Computed values

La6As2PSb3 (C2/m, monoclinic); MACE-MPA-0 (machine-learned potential); ΔE_f -1.41 eV per atom
Ru3InSiGe (I4/mmm); LDA (remark: doubtful: it includes the strain energy of another functional's geometry); ΔE_f -0.31 eV per atom